Formula; System; Method; Remark; Result
low-density a-InGaZnO₄ (ρ = 5.53 g/cm³); "O atom (neighbours Ga at 1.77 Å (which has 3 O), In at 2.18 Å (5 O), In at 2.21 Å (5 O); 2.66 Å from the defect) at an O vacancy (charge +2; the missing O was bonded to 1 In, 1 Ga and 2 Zn; nearest metals Ga at 2.4 Å, In at 2.5 Å, Zn at 2.5 Å, Zn at 2.8 Å and Ga at 3.2 Å)"; LAK on r2SCAN geometries; "such values missed their lab check; a learned potential made the glass"; "¹⁷O quadrupole coupling constant (C_Q) 6.59 MHz; electric field gradient asymmetry parameter 0.06"
amorphous In-Ga-Zn-O (In:Ga:Zn = 2:2:1); O atom (bonded to 2 In and 1 Ga at 1.86 to 2.19 Å), defect-free, melt-quenched sample 8; r2SCAN with semicore states; "such values missed their lab check; a learned potential made the glass; the sign means little, as η is near 1"; ¹⁷O quadrupole coupling constant (C_Q) -4.12 MHz